N12 run on Pd7Sn4Pb4 (Pm, #6) (remark: doubtful: it includes the strain energy of another functional's geometry) finished: E_mix (ref. Pd7Sn8 and Pd7Pb8, both P2/m) = 18.25 meV per atom